3C-AlGaN$_{2}$ (thickness 5 µm, doping 1E17 cm⁻³) / DFT (PBEsol) / energy above the binaries 16.0 meV per atom
Ga$_{2}$AsP region 0.6 µm thick with a doping level of 1 × 10¹⁵ cm⁻³ / DFT (PBEsol) / energy above the binaries 8.4 meV per atom
Ga$_{2}$AsSb strained by −1.2% / DFT (PBEsol) / energy above the binaries 31.5 meV per atom